Computed values

Within PET-MAD-S 1.6 (machine-learned potential), perovskite potassium trifluoromagnesate (Pm-3m) (under +2.25% shear between [001] and [110]) is found to have an energy relative to the unstrained cell of 1.013 meV/atom and a shear stress of 1.145 GPa.

orthorhombic MgCdZnTe3 (Imm2) was studied in DFT-HSE06 (remark: doubtful: it includes the strain energy of another functional's geometry), where its energy of formation equals -0.7 eV/atom.

Within DFT-HSE06, Bi2O3 (P-421c) is found to have a computed smallest direct gap of 2.691 eV. When Bi2O3 (P-421c) is measured, the band gap is 2.58 eV (β, tetragonal).

Within DFT-r2SCAN, hcp iridium (P6_3/mmc) ((11-20)-plane biaxial strain: +3.6%) is found to have a lowest optical phonon at the zone centre (negative if imaginary) of 99.23 cm⁻¹.

Within DFT-r2SCAN, orthorhombic ZrTiNb2N4 (Pmm2) is found to have a density of states within about 0.2 eV of the Fermi level of 0.348 states/eV per atom.

Within PET-MAD-S 1.6 (machine-learned potential), tetragonal Hf2ZrRh (P4/mmm) (+1.6% axial strain in the [110] direction) is found to have a volume of 20 Å³/atom.

Within MS-B86bl, B5PAsSb3 (R3m) (-1.5% biaxial strain in the (10-10) plane) is found to have a computed band gap of 0.5 eV.

Within MS2, cubic MgCuIn (F-43m) is found to have an energy of formation of -0.1 eV/atom.

Rb2HgZnF6 (Fm-3m) was studied in DFT-r2SCAN, where its volume equals 16 Å³/atom.

rhombohedral MgCdZn2Se4 (R3m) was studied in DFT-r2SCAN, where its energy of formation equals -1.0 eV/atom.

tetragonal AgCu2PSe4 (I-42m) was studied in PET-MAD-S 1.6+D3(BJ) (machine-learned potential), where its bulk modulus equals 65 GPa.

hexagonal ZnTe (zinc telluride) (P6_422) ((11-20)-plane biaxial strain: +1.2%) was studied in DD-r2SCANH, where its computed band gap equals 1.4 eV. As measured, unstrained ZnTe (F-43m) has a band gap of 2.26 eV (bulk).